Calculated properties

Calculations on the (100) Au4AgBa2Sb3 surface in P-4m2, tetragonal (top layer BaAgAu2Sb, then BaAu2Sb2 and, on the other side, top layer BaAu2Sb2, then BaAgAu2Sb) with r2SCAN+rVV10 yield a mean surface energy γ of 0.80 J m-2 and a tensile surface stress averaged over both faces and all in-plane directions of 1.5 N/m.

With r²SCAN, we obtain for the (110) surface of L12 FePt3 in Pm-3m (ending in 2 Pt over FePt and, on the other side, ending in FePt over 2 Pt) a mean surface energy γ of 2.23 J m-2 and a tensile surface stress averaged over both faces and all in-plane directions of 1.8 N/m.

With r²SCAN, we obtain for the (100) surface of Ta3Zn2N in P4132 (ending in TaN over Zn and, on the other side, ending in Zn over Ta) a mean surface energy γ of 2.84 J m-2 and a tensile surface stress averaged over both faces and all in-plane directions of 2.3 N/m.

Calculations on the (001) Pd5As surface in C2/m, monoclinic (top layer 2 Pd, then Pd and, on the other side, top layer Pd, then As) with r²SCAN yield a mean surface energy γ of 1.41 J m-2 and a tensile surface stress averaged over both faces and all in-plane directions of 0.6 N/m.